DFT results

HSE06 on r2SCAN geometries run on amorphous InGaZnO4 of low density (5.53 g/cm³), O atom (bonded to 3 In and 1 Ga; 3.66 Å from the defect) at interstitial H (charge +1; as a hydroxyl; nearest metals In at 2.6 Å, In at 2.6 Å, In at 2.7 Å, Ga at 2.8 Å and Ga at 2.8 Å) (remark: such values missed their lab check; a learned potential made the glass; includes a lasting rearrangement of the glass) finished: C_Q(¹⁷O) = -1.66 MHz